Compound; Symmetry; Functional; Remark; Formation energy [eV/atom]
HfCu₄Zn; F-43m, no. 216; LDA; doubtful: it includes the strain energy of another functional's geometry; -0.18
BaSr2CaSb2O; I4mm; PBEsol; -; -1.61